Computed values

Formula	Symmetry	System	Functional	Remark	Result
MgO	Fm-3m	vacancy of Mg, charge 0, spin 1, about D4h symmetry, nucleus: O with 5 Mg at 2.01 to 2.06 Å, 3.05 Å from the atom with the most spin, mean of 4 alike	HSE06	HSE06, which gave the structure, may spread the hole too far; the sign means little, as η is near 1	¹⁷O nuclear quadrupole coupling e²Qq/h 0.77 MHz; EFG asymmetry (V$_{xx}$ − V$_{yy}$)/V$_{zz}$ 0.98
4H-SiC	-	As$_\text{Si}$-O$_\text{i}$ associate, 4H polytype, charge 0, spin 1/2, on the quasi-cubic site of Si, about C1 symmetry, nucleus: C with 4 Si at 1.88 to 1.90 Å, 3.52 Å from the atom with the most spin	PBEsol on HSE06 geometries	this charge is never the stable one; probably depends on the cell's size	isotropic HFCC for ¹³C 35.8 MHz; anisotropic ¹³C HFC A$_{aniso}$ (A∥ = A$_{iso}$ + 2A_aniso) 0.21 MHz; site spin magnetisation (Voronoi-cell integration) 0.008 electrons
amorphous ternary oxide containing indium and gallium in a mole ratio of 2 to 1	-	O atom (bonded to 3 In and 1 Ga; to 2 In and 1 Ga without the defect; 2.80 Å from the defect) at an O vacancy holding two H (charge 0; as two H on metals; the missing O was bonded to 3 In and 1 Ga; nearest metals Ga at 1.9 Å, In at 2.2 Å, In at 2.3 Å, In at 2.5 Å and In at 3.4 Å)	r2SCAN	not checked against measurements; a learned potential made the glass; with the core hole its sign may differ	O 1s BE shift (initial state only) vs. mean O BE of the defect-free film 0.69 eV; initial-state O 1s core-level binding energy shift relative to the same atom in the defect-free structure 0.02 eV
wurtzite Al$_{0.67}$Sc$_{0.33}$N containing 8.33 at.% gallium relative to total cations	-	(0001) film, biaxial strain ε = 0%, one Al$_{28}$Sc$_{16}$Ga$_4$N$_{48}$ quasirandom cell, no domain walls	LDA	not checked against measurements	elastic stiffness constant C$_{11}$ 307 GPa; elastic stiffness constant C$_{12}$ 159 GPa; elastic stiffness constant C$_{13}$ 140 GPa; elastic stiffness constant C$_{33}$ 192 GPa; elastic stiffness constant C$_{44}$ 98 GPa
reaction H2O* + Cl* → HCl* + OH* on Si/Ti-terminated C54-TiSi2(131) (axes a < b < c)	-	-	r2SCAN+rVV10//rev-vdW-DF2	the same calculation in rev-vdW-DF2 missed its lab check; freeing the products takes more than this barrier; a reactant or product has no intact minimum	activation energy relative to the separately adsorbed reactants 1.42 eV
hafnon (HfSiO$_4$)	-	Si$_\text{Hf}$, charge -1, spin 1/2, about C1 symmetry, nucleus: O with 2 Si at 1.66 to 1.74 Å and 1 Hf at 2.29 Å, 1.74 Å from the atom with the most spin	HSE06	-	¹⁷O Fermi contact term -66.5 MHz; anisotropic part b of the ¹⁷O hyperfine interaction (A∥ = a$_{iso}$ + 2b) -7.80 MHz; ¹⁷O nuclear quadrupole coupling e²Qq/h -5.01 MHz; EFG asymmetry (V$_{xx}$ − V$_{yy}$)/V$_{zz}$ 0.68; site spin magnetisation (Voronoi-cell integration) 0.048 electrons; net s-electron spin within the atom's projector augmented-wave sphere 0.007 electrons
I-atom loss on electron ionization of gaseous AlBr$_2$I (products: AlBr$_2$⁺ + I + 2 e⁻)	-	-	ωB97M-V//ωB97X-D3(BJ)	not checked against measurements	thermochemical threshold E$_{th}$(0 K) 10.85 eV
anatase TiO2	I41/amd	Cu on Ti's site, charge -1, spin 1, about D2d symmetry, nucleus: O with 2 Ti at 1.88 to 1.94 Å and 1 Cu at 1.96 Å, 1.96 Å from the atom with the most spin, mean of 4 alike	PBEsol on HSE06 geometries	-	¹⁷O Fermi contact term -30.0 MHz; anisotropic part b of the ¹⁷O hyperfine interaction (A∥ = a$_{iso}$ + 2b) -10.2 MHz; ¹⁷O nuclear quadrupole coupling e²Qq/h -3.56 MHz; site spin magnetisation (Voronoi-cell integration) 0.128 electrons
the second transition state in the aqueous cleavage of the Si-Cl bond of SiH2(SiH3)-Cl (a cluster model of silicon after a halogen's etch) by water	-	3 further explicit waters, in pure water, associative path; at this point: Si-Cl breaks and 2 H transfers	B3LYP-D4/C-PCM	-	d(Si–Cl) for the bond to the leaving group 2.675 Å; imaginary-mode frequency ν$_i$ (magnitude) 576 1/cm
WOCl$_2$(ads) → WOCl(ads) + Cl(ads) on Si-terminated tetragonal WSi$_2$(112)	-	-	rev-vdW-DF2	this method puts whole depositions too far uphill	reaction energy for separately adsorbed reactants and products -1.01 eV
AlN(10$\bar{1}$0) fully covered by NH$_2$ on the top Al sites and H on the top N sites, one per site	-	reaction N-AlMe(OiPr)* + NH3 → N-Al(NH2)(OiPr)* + CH4 (co-reactant's ligand exchange; following N-H* + AlMe2(OiPr) → N-AlMe(OiPr)* + CH4; the grafted Al is bonded to one N and one NH2 of the surface), surface cell area 0.93 nm²	transition-state theory on RPBE//r2SCAN+rVV10	r2SCAN+rVV10 missed its lab check on barriers; a lower path may exist	log10 of the reaction rate per free site in s⁻¹ from the gas at 1 Torr and 100 °C -24.3; log10 of the reaction rate per free site in s⁻¹ from the gas at 1 Torr and 200 °C -18.4; log10 of the reaction rate per free site in s⁻¹ from the gas at 1 Torr and 300 °C -14.6; log10 of the reaction rate per free site in s⁻¹ from the gas at 1 Torr and 400 °C -11.8
interstitial oxygen just below the iridium (111) surface	-	O: 1.7 at./nm², strongest-binding site 2.15–4.3 Å deep	RPBE on rescaled rev-vdW-DF2 geometries	the same calculation in rev-vdW-DF2 missed its lab check on pure metals	O absorption energy relative to H$_2$O(g) − H$_2$(g) (negative if exothermic) 4.91 eV; ΔE relative to on-surface O 4.10 eV
single gas-phase pair of neutral P and Pb atoms	-	zero of energy at infinitely separated atoms, lowest electronic state obtained	scalar-relativistic LDA	not checked against measurements; lacks spin-orbit coupling, which matters here	interatomic potential at 1 Å 143.1 eV; interatomic potential at 1.1 Å 91.91 eV; interatomic potential at 1.2 Å 59.65 eV; interatomic potential at 1.3 Å 38.55 eV; interatomic potential at 1.4 Å 24.34 eV; interatomic potential at 1.5 Å 14.66 eV
WCl$_5$ adsorbate on a bare silicon (100) substrate, p(2×2) buckled-dimer surface	-	associative (non-dissociative) adsorption at 0.85 nm⁻²	rev-vdW-DF2//r2SCAN+rVV10	the same calculation in r2SCAN+rVV10 missed its lab check; at best metastable, as a reacted form is lower in r2SCAN+rVV10	E$_{ads}$ (negative for stable adsorption) -2.34 eV
Si3N4	-	recoiling N atom, β-Si3N4 structure, on a threefold axis, bonded to 3 Si, 182-atom cell at 0 K, kicked along [-0.81 1 -0.19 -0.42], 18° from pointing at a bonded neighbour, on a line that passes 0.6 Å from the Si atom 1.6 Å ahead	r2SCAN molecular dynamics	-	highest kinetic energy reached by any atom except the primary knock-on atom after a recoil of 32.6 eV 14.4 eV; highest kinetic energy reached by any atom except the primary knock-on atom after a recoil of 35.7 eV 15.8 eV
a-HfO$_2$ slab with 6.7 surface OH per nm²	-	methoxo(methyl)bis(methylcyclopentadienyl)hafnium adsorbed on a full inhibitor layer of butylphosphonic acid (bound by BuPO3H2 + OH* → PC4H10O3* + H2O; 3.3 per nm²), less one molecule per cell,, 1.19 nm² surface unit cell	transition-state theory on optB88-vdW//r2SCAN+rVV10	not checked against measurements; one patch of a glass that a learned potential made; with estimated vibrations	Arrhenius E$_{des}$ for intact molecular desorption at 250 °C 1.40 eV; log10 k$_{des}$ (k$_{des}$ in s⁻¹) for desorption of the intact molecule at 150 °C 2.1; log10 k$_{des}$ (k$_{des}$ in s⁻¹) for desorption of the intact molecule at 250 °C 5.3; log10 k$_{des}$ (k$_{des}$ in s⁻¹) for desorption of the intact molecule at 350 °C 7.4
HfF$_4$(100) slab	-	reaction Hf* + 4 F* + iPrOH(g) → Hf vacancy + HfF3(OiPr)(g) + HF(g) at a top Hf atom (originally bonded to 6 F), surface unit cell of 1.52 nm²	RPBE//r2SCAN+rVV10	r2SCAN+rVV10 missed its lab check on which materials etch	overall reaction energy, normalised to the number of atoms removed 1.22 eV
single Mo adatom on W(110) with Co in a quarter of its top layer	-	-	transition-state theory on r2SCAN+rVV10 with PBEsol's prefactor	not checked against measurements; the added element's arrangement is assumed	hop frequency per pathway in the easiest direction at 25 °C 9.3e-06 s⁻¹; hop frequency per pathway in the easiest direction at 100 °C 0.031 s⁻¹; hop frequency per pathway in the easiest direction at 250 °C 320 s⁻¹; hop frequency per pathway in the easiest direction at 400 °C 54000 s⁻¹
HexSH adsorbed on bare Co(0001)	-	associative (non-dissociative) adsorption at 0.68 nm⁻²	rev-vdW-DF2	the same calculation in r2SCAN+rVV10 missed its lab check; at best metastable, as a reacted form is lower in r2SCAN+rVV10	E$_{ads}$ (negative for stable adsorption) -1.60 eV
wurtzite ZnO with Mg on 16.7% of the cation sites	-	(0001) film at -3% biaxial strain, one quasi-random Zn40Mg8O48 cell	LDA	not checked against measurements	a lattice parameter 3.099 Å; c-axis lattice parameter 5.294 Å
monoclinic Ga$_2$O$_3$	-	Fe$_\text{Ga}$, octahedral Ga site, neutral, 5 unpaired electrons, 1e20 defects/cm³, axes b < c < a	PBEsol (partly with r2SCAN force constants) + T-matrix and Boltzmann transport	the same calculation in r2SCAN missed its lab check; leaves out scattering by the defect's spin or reorientation; the change in the bonds probably reaches beyond the atoms calculated	lattice thermal conductivity along the a axis at 300 K 12.6 W/mK; κ$_{ph}$ (∥ b, T = 300 K) 21.2 W/mK; lattice thermal conductivity perpendicular to the ab plane at 300 K 16.6 W/mK
Ba-doped SrTiO$_3$ perovskite (1 Ba replacing Sr per 4 f.u.)	-	(001) film at -3% biaxial strain, space group Cmm2, pseudocubic axes a ≤ b	PBEsol	not checked against measurements; for one orientation of the dopants; the cell is polar, so this may be a frozen ferroelectric's response; omits the quantum motion that keeps real SrTiO3 non-polar; includes local shifts around the defects	ionic polarization calculated from formal charges 27.2 μC/cm²
TiN(001)/monoclinic HfO$_2$(010)/TiN(001) capacitor with excess oxygen (3.7 atoms/nm²)	-	added C atom (bonded to 5 Ti at 2.08 to 2.13 Å; in the electrode's outer plane) at C on N's site (in the electrode's outer plane) in a stack	r2SCAN	one small model of the interface	ground-state Bader charge of C -1.74 e
tetragonal polymorph (P42/nmc) of HfO$_2$ alloyed with cerium on 12.5% of the metal sites with the solute atoms clustered next to one another	-	unstrained Hf$_{28}$Ce$_4$O$_{64}$ supercell	HSE06	not checked against measurements; the tetragonal cell is distorted, and is tetragonal only on average	calculated energy gap (counting any defect levels) 4.05 eV